DFT results

## (001)-oriented MnNi2 surface [I4_1/amd, No. 141]
DFT-r2SCAN results
work function: 4.52 eV

## (110)-oriented MnAl3 surface [I4/mmm, No. 139]
DFT-r2SCAN results
work function: 4.35 eV